First-principles data

At the rev-vdW-DF2 level, CH$_{2}$OH(ads) on CO-precovered Ir(111) with a CO areal density of 3.9 × 10^14 cm⁻² (A = 1.03 nm²) shows a closest C(ads)–Ir(surf) contact of 2.10 Å, a closest O(ads)–Ir(surf) contact of 2.25 Å, a length of the C–H bond in the adsorbed state of 1.10 Å, a length of the C–O bond in the adsorbed state of 1.48 Å and a length of the O–H bond in the adsorbed state of 0.98 Å.